Simulation summary

* thermal atomic layer deposition of Al₃Ti from sequential pulses of TiBr₄, Al(N(CH₃)₂)3 and H₂ on the Al-terminated Al₃Ti(110) surface, doses: 10 Pa for 2 s then 100 Pa for 10 s then 100 Pa for 10 s, with 5 s purges: a mean-field microkinetic model on r2SCAN+rVV10//rev-vdW-DF2 (worse than guessing on published processes) (remark: this model missed its lab check; saturation is unsure, as dense layers rebuild the surface; no growth of Al3Ti, with solid TiC favoured; that may be false, as this functional puts deposition too far uphill; not yet steady) net Al GPC at 100 °C -0.0083 atoms/nm², net Ti GPC at 100 °C 0.00 atoms/nm²
* thermal ALD of RhAl on Al/Rh-terminated RhAl(110) from RhCl3, then Al(N(CH3)2)3, then H2, doses: 10 Pa for 2 s then 100 Pa for 10 s then 100 Pa for 10 s, with 5 s purges: a mean-field microkinetic model on RPBE//rev-vdW-DF2 (worse than guessing on published processes) (remark: this model missed its lab check; growth from the precursor alone may be false; saturation is unsure, as dense layers rebuild the surface; self-limited growth, off the film's composition; not yet steady) net Al GPC at 100 °C 0.00 atoms/nm², net Rh GPC at 100 °C 0.72 atoms/nm²
* thermal ALD of RuAl on Al-terminated RuAl(100) from RuCp2, then Al(CH3)3, doses: 10 Pa for 2 s then 100 Pa for 10 s, with 5 s purges: a mean-field microkinetic model on r2SCAN+rVV10//rev-vdW-DF2 (worse than guessing on published processes) (remark: this model missed its lab check; the model has no sink for the precursor's carbon, so any that stays limits growth; no growth of RuAl, with solid C favoured; that may be false, as this functional puts deposition too far uphill; not yet steady) net Al GPC at 200 °C 0.0070 atoms/nm², net Ru GPC at 200 °C 0.00 atoms/nm²
* thermal ALD recipe for NiAl with Ni(CH₂CHCH₂)₂ first, Al(N(CH₃)₂)3 second and H₂ third on (110)-oriented, Al/Ni-terminated NiAl, doses: 10 Pa for 2 s then 100 Pa for 10 s then 100 Pa for 10 s, with 5 s purges: a mean-field microkinetic model on RPBE//rev-vdW-DF2 (worse than guessing on published processes) (remark: this model missed its lab check; growth from the precursor alone may be false; the model has no sink for the precursor's carbon, so any that stays limits growth; no growth of NiAl, with solid C favoured; that may be false, as this functional puts deposition too far uphill) net Al GPC at 300 °C 0.00 atoms/nm², net Ni GPC at 300 °C 0.00 atoms/nm²
* thermal ALD of TiAl on Al-terminated γ-TiAl(110) from TiCpCl3, then Al(N(CH3)2)3, then H2, doses: 10 Pa for 2 s then 100 Pa for 10 s then 100 Pa for 10 s, with 5 s purges: a mean-field microkinetic model on RPBE//rev-vdW-DF2 (worse than guessing on published processes) (remark: this model missed its lab check; the model has no sink for the precursor's carbon, so any that stays limits growth; saturation is unsure, as dense layers rebuild the surface; no growth of TiAl, with solid TiC favoured; that may be false, as this functional puts deposition too far uphill) net Al GPC at 100 °C 0.00 atoms/nm², net Ti GPC at 100 °C 0.00 atoms/nm², net Al GPC at 300 °C 0.00 atoms/nm², net Ti GPC at 300 °C 0.00 atoms/nm²
* thermal ALD of Al3Ta on Al-terminated Al3Ta(110) from Ta(N(CH3)2)5, then Al(CH3)2Cl, then H2, doses: 10 Pa for 2 s then 100 Pa for 10 s then 100 Pa for 10 s, with 5 s purges: a mean-field microkinetic model on rev-vdW-DF2 (worse than guessing on published processes) (remark: this model missed its lab check; the model has no sink for the precursor's carbon, so any that stays limits growth; saturation is unsure, as dense layers rebuild the surface; no growth of Al3Ta, with solid C favoured; that may be false, as this functional puts deposition too far uphill) net Al GPC at 300 °C 0.00 atoms/nm², net Ta GPC at 300 °C 0.00 atoms/nm², net Al GPC at 400 °C 0.00 atoms/nm², net Ta GPC at 400 °C 0.00 atoms/nm²
* thermal atomic layer deposition of Al₃Sc from ScI₃, followed by AlI₃ and then H₂, on the mixed Al/Sc-terminated Al₃Sc(111) surface, doses: 10 Pa for 2 s then 100 Pa for 10 s then 100 Pa for 10 s, with 5 s purges: a mean-field microkinetic model on r2SCAN+rVV10//rev-vdW-DF2 (worse than guessing on published processes) (remark: this model missed its lab check; etching; that may be false, as this functional puts deposition too far uphill) net Al GPC at 400 °C -1.7 atoms/nm², net Sc GPC at 400 °C -0.55 atoms/nm²
* thermal ALD of CuAl2 on Al-terminated θ-CuAl2(001) from Cu(P(CH3)3)Cp, then AlH3(N(CH3)3), doses: 10 Pa for 2 s then 100 Pa for 10 s, with 5 s purges: a mean-field microkinetic model on r2SCAN+rVV10//rev-vdW-DF2 (worse than guessing on published processes) (remark: this model missed its lab check; the precursor already loosens a ligand as it lands; the model has no sink for the precursor's carbon, so any that stays limits growth; saturation is unsure, as dense layers rebuild the surface; the cycles deposit an excess of the co-reactant's metal, off the film's composition, with solid C favoured; the amount may depend on the film's assumed reach; the co-reactant alone keeps depositing its own metal) net Al GPC at 200 °C 410000 atoms/nm², net Cu GPC at 200 °C 15 atoms/nm²
* thermal ALD of CoAl on Al/Co-terminated CoAl(110) from CoH(PF3)4, then Al(CH3)2Cl, then H2, doses: 10 Pa for 2 s then 100 Pa for 10 s then 100 Pa for 10 s, with 5 s purges: a mean-field microkinetic model on RPBE//rev-vdW-DF2 (worse than guessing on published processes) (remark: this model missed its lab check; growth from the precursor alone may be false; no growth of CoAl, with solid C favoured; that may be false, as this functional puts deposition too far uphill) net Al GPC at 100 °C 0.00 atoms/nm², net Co GPC at 100 °C 0.00 atoms/nm², net Al GPC at 400 °C 0.00 atoms/nm², net Co GPC at 400 °C 0.00 atoms/nm²
* thermal ALD of IrAl on Al/Ir-terminated IrAl(110) from IrCp(CO)2, then AlCl3, then H2, doses: 10 Pa for 2 s then 100 Pa for 10 s then 100 Pa for 10 s, with 5 s purges: a mean-field microkinetic model on r2SCAN+rVV10//rev-vdW-DF2 (worse than guessing on published processes) (remark: this model missed its lab check; the model has no sink for the precursor's carbon, so any that stays limits growth; no growth of IrAl, with solid C favoured; that may be false, as this functional puts deposition too far uphill; not yet steady) net Al GPC at 100 °C 0.00 atoms/nm², net Ir GPC at 100 °C 0.0082 atoms/nm²